First-principles data

Sc2CoInC (P4/mmm, #123) / r²SCAN / formation energy: -0.47 eV atom⁻¹
TiNiZn5 (P4/mmm, #123) / r²SCAN / formation energy: -0.21 eV atom⁻¹
ThMgSn (I4/mmm, #139) / r²SCAN / formation energy: -0.53 eV atom⁻¹
Sr2PdIn3 (P6_3/mmc, #194) / r²SCAN / formation energy: -0.60 eV atom⁻¹
CaHfSb2 (R3m, #160) / r²SCAN+rVV10 / formation energy: -0.85 eV atom⁻¹
(C4H4N2)(C2I2F4) (P-1) / r²SCAN+rVV10 / formation energy: -0.42 eV atom⁻¹
PdPt6Cu (Fm-3m, #225) / r²SCAN / formation energy: -0.09 eV atom⁻¹
La3SbP2 (Immm) / r²SCAN+rVV10 / formation energy: -1.67 eV atom⁻¹
Sn4SiSe6 (Cc, #9) / r²SCAN+rVV10 / formation energy: -0.38 eV atom⁻¹
Fe3Rh2 (P4/mmm, #123) / r²SCAN / formation energy: -0.21 eV atom⁻¹
Ca2Mg2As3 (C2/m) / r²SCAN / formation energy: -1.14 eV atom⁻¹
CaGa3Ge (Cm) / r²SCAN / formation energy: -0.33 eV atom⁻¹
K4UNb3O12 (Im-3m, #229) / r²SCAN+U / formation energy: -2.91 eV atom⁻¹
NASICON-type PbTi4(PO4)6 / r²SCAN / formation energy: -2.72 eV atom⁻¹
Mg2AlVO6 (R3, #146) / r²SCAN / formation energy: -2.87 eV atom⁻¹
Ca8La (I4/mmm) / r²SCAN / formation energy: 0.03 eV atom⁻¹
PtAg8 (I4/mmm) / r²SCAN / formation energy: -0.01 eV atom⁻¹
LaMgZn17 (R3m, #160) / r²SCAN / formation energy: -0.15 eV atom⁻¹
Na5BiTe4 (Immm, #71) / r²SCAN+rVV10 / formation energy: -0.84 eV atom⁻¹
Ni4Cu5 (I4/mmm, #139) / r²SCAN / formation energy: 0.06 eV atom⁻¹
Rb3CuTe2 (R-3c, #167) / r²SCAN+rVV10 / formation energy: -0.90 eV atom⁻¹
Mn2TiSe3 (Pm, #6) / r²SCAN+rVV10 / formation energy: -0.91 eV atom⁻¹
TbYbS3 (Cmcm, #63) / r²SCAN / formation energy: -2.22 eV atom⁻¹
Na4HgF7 (Cm, #8) / r²SCAN / formation energy: -2.33 eV atom⁻¹
Sr4PbPt4O11 (P-1, #2) / r²SCAN / formation energy: -1.78 eV atom⁻¹
Ba2MgAu4Zn3 (P-4m2, #115) / r²SCAN / formation energy: -0.56 eV atom⁻¹
SrCa3Se4 (P4/mmm) / r²SCAN+rVV10 / formation energy: -2.33 eV atom⁻¹
Zr3Mn (P4/mmm, #123) / r²SCAN / formation energy: 0.01 eV atom⁻¹
MgRu2Sb (Fm-3m) / r²SCAN / formation energy: -0.23 eV atom⁻¹
Sr3YIn4 (P4/mmm) / r²SCAN / formation energy: -0.56 eV atom⁻¹
Sr2NiRhSn4 (Amm2, #38) / r²SCAN / formation energy: -0.59 eV atom⁻¹
Rb2AcTa2O7 (I4/mmm, #139) / r²SCAN / formation energy: -2.99 eV atom⁻¹